Relaxed structures from a DFT study of CH3CH(CH3)NCHCH3 adsorbed on Ni/Si-terminated NiSi(010) (axes b < a < c)

They can include metastable forms and reference structures, such as a clean host or a free molecule. Learned potentials proposed many of the starting structures, and made any amorphous part.

A slab (C5H11NNi40Si40), relaxed in rev-vdW-DF2 with the first 32 atoms held:
97
Lattice="11.2008 0 0 -5.6004 10.3126 0 0 0 25" pbc="T T F"
Ni 1.742 0.04 6
Ni 7.342 0.04 6
Si -0.473 0.931 6
Si 5.128 0.931 6
Ni 1.058 2.618 6
Ni 6.659 2.618 6
Si 3.273 3.509 6
Si 8.873 3.509 6
Ni 1.742 5.196 6
Ni 7.343 5.196 6
Si -0.473 6.087 6
Si 5.128 6.087 6
Ni 1.058 7.774 6
Ni 6.659 7.774 6
Si -2.328 8.666 6
Si 3.273 8.666 6
Si 2.328 1.647 7.682
Si 7.928 1.647 7.682
Ni -1.058 2.538 7.682
Ni 4.542 2.538 7.682
Si 0.473 4.225 7.682
Si 6.073 4.225 7.682
Ni -1.742 5.117 7.682
Ni 3.858 5.117 7.682
Si -3.273 6.803 7.682
Si 2.328 6.803 7.682
Ni -1.058 7.695 7.682
Ni 4.542 7.695 7.682
Si 0.473 9.382 7.682
Si 6.073 9.382 7.682
Ni -1.742 10.273 7.682
Ni 3.858 10.273 7.682
Si -0.463 0.952 9.33
Ni 1.06 2.628 9.347
Ni 6.645 2.624 9.34
Si 3.257 3.523 9.343
Si 5.143 6.095 9.346
Ni 1.047 7.784 9.34
Si -2.324 8.679 9.348
Si 3.239 8.673 9.326
Ni 1.758 0.045 9.357
Ni 7.332 0.049 9.365
Si 5.126 0.903 9.37
Si 8.866 3.529 9.355
Ni 1.732 5.212 9.393
Ni 7.352 5.212 9.366
Si -0.47 6.078 9.353
Ni 6.67 7.791 9.383
Si 2.357 1.605 11.027
Si 7.918 1.664 11.022
Ni -1.092 2.537 11.026
Ni 4.531 2.526 10.986
Si 0.448 4.185 11.041
Si 6.041 4.218 11.011
Ni 3.864 5.133 11.016
Ni -1.055 7.684 10.998
Ni 4.513 7.718 10.971
Si 6.022 9.423 10.997
Ni 3.855 10.305 10.977
Ni -1.711 5.132 11.091
Si -3.232 6.813 11.059
Si 2.337 6.856 11.056
Si 0.505 9.33 11.085
Ni -1.695 10.234 11.122
Ni 1.065 2.602 12.547
Ni 1.756 5.209 12.489
Ni 7.311 5.229 12.541
Ni 6.607 7.841 12.482
Ni 1.71 0.048 12.555
Ni 7.375 0.112 12.584
Si 5.239 0.944 12.645
Ni 6.644 2.676 12.574
Si 3.193 3.455 12.626
Si 8.76 3.493 12.649
Si 5.204 6.088 12.62
Si -0.32 6.173 12.635
Si -0.431 0.883 12.693
Ni 1.172 7.86 12.712
Si -2.408 8.598 12.715
Si 3.282 8.714 12.665
N -0.455 7.064 14.19
C -1.62 7.969 14.383
H 1.801 5.407 14.759
H -2.451 7.376 14.823
H -0.519 4.347 15.022
H -0.422 9.687 14.988
H 2.061 7.091 15.308
C -1.326 9.15 15.315
H -2.168 9.86 15.298
C 1.498 6.167 15.508
C -0.004 6.413 15.47
C -0.795 5.133 15.745
H -1.881 5.3 15.671
H -0.229 7.139 16.266
H -1.186 8.842 16.363
H 1.788 5.778 16.496
H -0.576 4.754 16.754

A slab (C5H11NNi40Si40), relaxed in rev-vdW-DF2 with the first 32 atoms held:
97
Lattice="11.2008 0 0 -5.6004 10.3126 0 0 0 25" pbc="T T F"
Ni 1.742 0.04 6
Ni 7.342 0.04 6
Si -0.473 0.931 6
Si 5.128 0.931 6
Ni 1.058 2.618 6
Ni 6.659 2.618 6
Si 3.273 3.509 6
Si 8.873 3.509 6
Ni 1.742 5.196 6
Ni 7.343 5.196 6
Si -0.473 6.087 6
Si 5.128 6.087 6
Ni 1.058 7.774 6
Ni 6.659 7.774 6
Si -2.328 8.666 6
Si 3.273 8.666 6
Si 2.328 1.647 7.682
Si 7.928 1.647 7.682
Ni -1.058 2.538 7.682
Ni 4.542 2.538 7.682
Si 0.473 4.225 7.682
Si 6.073 4.225 7.682
Ni -1.742 5.117 7.682
Ni 3.858 5.117 7.682
Si -3.273 6.803 7.682
Si 2.328 6.803 7.682
Ni -1.058 7.695 7.682
Ni 4.542 7.695 7.682
Si 0.473 9.382 7.682
Si 6.073 9.382 7.682
Ni -1.742 10.273 7.682
Ni 3.858 10.273 7.682
Si -0.474 0.949 9.338
Ni 1.056 2.621 9.338
Ni 6.646 2.626 9.342
Si 3.261 3.515 9.346
Si -0.466 6.073 9.35
Si 5.149 6.096 9.346
Ni 1.048 7.785 9.338
Si -2.33 8.685 9.344
Si 3.244 8.68 9.328
Ni 1.752 0.05 9.361
Ni 7.334 0.055 9.36
Si 5.124 0.912 9.37
Si 8.863 3.522 9.355
Ni 1.735 5.206 9.396
Ni 7.355 5.21 9.368
Ni 6.671 7.793 9.39
Si 2.352 1.62 11.031
Si 7.905 1.658 11.039
Ni -1.1 2.53 11.03
Ni 4.529 2.525 11.004
Si 0.446 4.164 11.027
Si 6.047 4.21 11.02
Ni 3.873 5.129 11.008
Si 2.347 6.855 11.037
Ni -1.05 7.684 10.979
Ni 4.516 7.722 10.979
Si 6.021 9.431 11.004
Ni 3.849 10.304 11.003
Ni -1.713 5.122 11.086
Si -3.219 6.81 11.055
Si 0.493 9.359 11.067
Ni -1.699 10.244 11.112
Ni 1.762 5.205 12.454
Ni 7.318 5.23 12.545
Ni 6.627 7.843 12.467
Ni 1.719 0.056 12.557
Ni 7.349 0.105 12.603
Ni 1.068 2.614 12.567
Ni 6.638 2.669 12.592
Si 3.2 3.468 12.648
Si -0.325 6.134 12.624
Si 5.208 6.096 12.613
Si -0.422 0.892 12.701
Si 5.208 0.938 12.693
Si 8.762 3.485 12.67
Ni 1.136 7.85 12.658
Si -2.388 8.612 12.71
Si 3.245 8.698 12.665
N -0.399 7.105 14.13
C -1.515 8.051 14.369
H -1.078 8.988 14.768
H 1.32 6.22 14.857
H -2.986 6.574 15.034
H -0.55 4.641 15.312
C 0.388 6.608 15.313
C -2.587 7.553 15.346
H -3.431 8.262 15.365
H 1.261 8.564 15.689
C -0.255 5.419 16.034
C 0.779 7.747 16.248
H -2.205 7.467 16.373
H -1.137 5.696 16.624
H 0.484 4.974 16.717
H -0.086 8.155 16.793
H 1.496 7.375 16.994

A slab (C5H11NNi40Si40), relaxed in rev-vdW-DF2 with the first 32 atoms held:
97
Lattice="11.2008 0 0 -5.6004 10.3126 0 0 0 25" pbc="T T F"
Ni 1.742 0.04 6
Ni 7.342 0.04 6
Si -0.473 0.931 6
Si 5.128 0.931 6
Ni 1.058 2.618 6
Ni 6.659 2.618 6
Si 3.273 3.509 6
Si 8.873 3.509 6
Ni 1.742 5.196 6
Ni 7.343 5.196 6
Si -0.473 6.087 6
Si 5.128 6.087 6
Ni 1.058 7.774 6
Ni 6.659 7.774 6
Si -2.328 8.666 6
Si 3.273 8.666 6
Si 2.328 1.647 7.682
Si 7.928 1.647 7.682
Ni -1.058 2.538 7.682
Ni 4.542 2.538 7.682
Si 0.473 4.225 7.682
Si 6.073 4.225 7.682
Ni -1.742 5.117 7.682
Ni 3.858 5.117 7.682
Si -3.273 6.803 7.682
Si 2.328 6.803 7.682
Ni -1.058 7.695 7.682
Ni 4.542 7.695 7.682
Si 0.473 9.382 7.682
Si 6.073 9.382 7.682
Ni -1.742 10.273 7.682
Ni 3.858 10.273 7.682
Si -0.43 0.942 9.309
Ni 1.078 2.641 9.342
Si 8.84 3.53 9.314
Ni 1.765 5.197 9.341
Si 3.242 8.66 9.335
Ni 1.761 0.047 9.352
Ni 7.319 0.049 9.379
Si 5.113 0.945 9.366
Ni 6.633 2.63 9.357
Si 3.303 3.502 9.383
Ni 7.337 5.211 9.365
Si -0.461 6.105 9.35
Si 5.142 6.081 9.352
Ni 1.05 7.789 9.372
Ni 6.673 7.782 9.392
Si -2.324 8.666 9.36
Ni -1.068 2.558 10.921
Ni 3.867 10.287 10.924
Si 2.321 1.643 11.043
Si 7.963 1.682 10.993
Si 0.461 4.237 11.003
Ni -1.72 5.111 11
Si 2.362 6.775 11.022
Ni 4.537 7.684 10.998
Si 6.012 9.408 10.997
Ni 4.513 2.513 11.146
Si 6.068 4.183 11.06
Ni 3.891 5.106 11.051
Si -3.229 6.801 11.073
Ni -1.087 7.705 11.064
Si 0.432 9.387 11.071
Ni -1.739 10.282 11.053
Ni 1.593 0.128 12.54
Ni 7.416 0.097 12.491
Ni 0.981 2.651 12.543
Ni 1.095 7.789 12.531
Ni 6.67 7.863 12.515
Ni 6.708 2.611 12.586
Ni 1.721 5.226 12.571
Ni 7.383 5.186 12.56
Si -0.39 6.069 12.632
Si 5.274 6.089 12.631
Si 3.216 8.65 12.625
Si 10.64 0.958 12.669
Si 8.868 3.434 12.681
Si 3.117 3.489 12.669
Si -2.41 8.796 12.724
Si 5.199 0.856 12.76
N 4.576 0.299 14.312
C -1.498 9.211 14.402
H -0.631 8.514 14.478
H 6.151 2.627 14.777
H 7.237 0.326 15.238
H 4.431 2.874 15.208
C 5.354 2.351 15.502
H -2.85 7.928 15.499
C 5.15 0.842 15.572
C -2.446 8.95 15.574
H -3.298 9.649 15.553
C 6.445 0.132 15.983
H 0.711 9.355 16.057
H 4.393 0.665 16.355
H 5.679 2.732 16.482
H -1.946 9.034 16.551
H 6.793 0.5 16.96

A slab (C5H11NNi40Si40), relaxed in rev-vdW-DF2 with the first 32 atoms held:
97
Lattice="11.2008 0 0 -5.6004 10.3126 0 0 0 25" pbc="T T F"
Ni 1.742 0.04 6
Ni 7.342 0.04 6
Si -0.473 0.931 6
Si 5.128 0.931 6
Ni 1.058 2.618 6
Ni 6.659 2.618 6
Si 3.273 3.509 6
Si 8.873 3.509 6
Ni 1.742 5.196 6
Ni 7.343 5.196 6
Si -0.473 6.087 6
Si 5.128 6.087 6
Ni 1.058 7.774 6
Ni 6.659 7.774 6
Si -2.328 8.666 6
Si 3.273 8.666 6
Si 2.328 1.647 7.682
Si 7.928 1.647 7.682
Ni -1.058 2.538 7.682
Ni 4.542 2.538 7.682
Si 0.473 4.225 7.682
Si 6.073 4.225 7.682
Ni -1.742 5.117 7.682
Ni 3.858 5.117 7.682
Si -3.273 6.803 7.682
Si 2.328 6.803 7.682
Ni -1.058 7.695 7.682
Ni 4.542 7.695 7.682
Si 0.473 9.382 7.682
Si 6.073 9.382 7.682
Ni -1.742 10.273 7.682
Ni 3.858 10.273 7.682
Si 5.133 0.949 9.334
Ni 1.044 2.623 9.343
Ni 6.659 2.623 9.341
Si 8.86 3.517 9.346
Si -0.453 6.095 9.344
Si 5.135 6.076 9.348
Ni 6.649 7.785 9.337
Si -2.359 8.678 9.327
Si 3.271 8.685 9.343
Ni 7.355 0.049 9.361
Ni 1.731 0.052 9.366
Si -0.478 0.907 9.375
Si 3.262 3.523 9.353
Ni 1.752 5.211 9.365
Ni 7.334 5.209 9.399
Ni 1.069 7.793 9.384
Si 7.953 1.613 11.035
Si 2.317 1.664 11.031
Ni -1.072 2.527 11.004
Ni 4.505 2.532 11.024
Si 0.446 4.213 11.016
Si 6.045 4.17 11.031
Ni -1.73 5.132 11.008
Si -3.257 6.863 11.048
Ni -1.084 7.718 10.971
Ni 4.544 7.686 10.979
Si 0.423 9.425 11.002
Ni -1.746 10.303 10.989
Ni 3.885 5.127 11.076
Si 2.369 6.812 11.059
Si 6.105 9.334 11.083
Ni 3.905 10.238 11.123
Ni 1.716 5.225 12.545
Ni 7.36 5.211 12.459
Ni 1.01 7.841 12.483
Ni 7.312 0.05 12.56
Ni 1.773 0.105 12.59
Ni 6.663 2.61 12.562
Ni 1.051 2.675 12.584
Si 8.791 3.471 12.64
Si -0.394 6.087 12.616
Si 5.278 6.162 12.604
Si -0.36 0.94 12.655
Si 5.173 0.888 12.697
Si 3.175 3.494 12.67
Ni 6.764 7.85 12.707
Si 3.198 8.597 12.713
Si -2.328 8.701 12.668
N 5.17 7.074 14.145
C 3.989 7.941 14.373
H 3.167 7.31 14.771
H 6.373 5.559 14.87
H 5.117 9.671 15.078
C 5.77 6.368 15.332
H 3.357 9.784 15.324
H -3.743 7.732 15.447
C 4.218 9.097 15.35
H 4.037 5.072 15.601
C 6.751 7.229 16.126
C 4.709 5.703 16.204
H 4.328 8.747 16.387
H 6.255 7.993 16.738
H 4.099 6.437 16.751
H 7.332 6.581 16.801
H 5.199 5.059 16.948

A slab (C5H11NNi40Si40), relaxed in rev-vdW-DF2 with the first 32 atoms held:
97
Lattice="11.2008 0 0 -5.6004 10.3126 0 0 0 25" pbc="T T F"
Ni 1.742 0.04 6
Ni 7.342 0.04 6
Si -0.473 0.931 6
Si 5.128 0.931 6
Ni 1.058 2.618 6
Ni 6.659 2.618 6
Si 3.273 3.509 6
Si 8.873 3.509 6
Ni 1.742 5.196 6
Ni 7.343 5.196 6
Si -0.473 6.087 6
Si 5.128 6.087 6
Ni 1.058 7.774 6
Ni 6.659 7.774 6
Si -2.328 8.666 6
Si 3.273 8.666 6
Si 2.328 1.647 7.682
Si 7.928 1.647 7.682
Ni -1.058 2.538 7.682
Ni 4.542 2.538 7.682
Si 0.473 4.225 7.682
Si 6.073 4.225 7.682
Ni -1.742 5.117 7.682
Ni 3.858 5.117 7.682
Si -3.273 6.803 7.682
Si 2.328 6.803 7.682
Ni -1.058 7.695 7.682
Ni 4.542 7.695 7.682
Si 0.473 9.382 7.682
Si 6.073 9.382 7.682
Ni -1.742 10.273 7.682
Ni 3.858 10.273 7.682
Si -0.467 0.953 9.331
Ni 1.059 2.627 9.344
Ni 6.646 2.625 9.338
Si 3.261 3.519 9.345
Si 5.146 6.095 9.347
Ni 1.047 7.784 9.341
Si 3.239 8.676 9.326
Ni 1.757 0.047 9.356
Ni 7.332 0.053 9.362
Si 5.125 0.909 9.368
Si 8.866 3.525 9.356
Ni 1.733 5.207 9.392
Ni 7.353 5.21 9.368
Si -0.469 6.076 9.355
Ni 6.673 7.791 9.389
Si -2.322 8.68 9.35
Si 2.355 1.613 11.026
Si 7.905 1.663 11.032
Ni -1.098 2.534 11.032
Ni 4.531 2.521 10.996
Si 0.447 4.177 11.037
Si 6.044 4.208 11.016
Ni 3.868 5.128 11.013
Si 2.343 6.849 11.043
Ni -1.047 7.683 11
Ni 4.514 7.722 10.973
Si 6.019 9.433 10.995
Ni 3.849 10.31 10.982
Ni -1.708 5.123 11.095
Si -3.217 6.811 11.054
Si 0.494 9.354 11.075
Ni -1.697 10.242 11.114
Ni 1.758 5.206 12.476
Ni 7.316 5.229 12.538
Ni 6.622 7.845 12.458
Ni 1.715 0.053 12.554
Ni 7.354 0.112 12.597
Ni 1.067 2.606 12.555
Ni 6.634 2.668 12.59
Si 3.198 3.456 12.637
Si 5.211 6.096 12.605
Si -0.322 6.154 12.65
Si 3.262 8.72 12.647
Si -0.428 0.886 12.696
Si 5.208 0.936 12.697
Si 8.754 3.484 12.661
Ni 1.152 7.857 12.669
Si -2.39 8.613 12.714
N -0.458 7.052 14.191
C -1.569 8.025 14.387
H 2.058 5.815 14.778
H -1.122 8.94 14.826
H -3.167 6.624 14.915
H -0.044 4.393 15.045
C -2.682 7.528 15.319
H 2.033 7.528 15.289
H -3.459 8.303 15.41
C 0.109 6.515 15.478
C 1.633 6.528 15.511
H -1.523 5.076 15.767
C -0.426 5.114 15.787
H -0.235 7.214 16.259
H -2.315 7.306 16.333
H 1.985 6.22 16.508
H -0.084 4.784 16.78
